crystal & space group & case & method & result \\
\hline
hexagonal ordered Mg$_{0.5}$Cd$_{0.5}$Se & P6$_{3}$mc & (10$\bar{1}$0) surface plane, 7.5 Å thick layer & HSE06@PBE & EA 4.17 eV \\
trigonal ZrReSi & P31m & Sc-for-Zr substitution, on 1 of 9 sublattice sites & optB88-vdW & DOS within ~0.4 eV of E$_{F}$ 0.343 states/eV per atom \\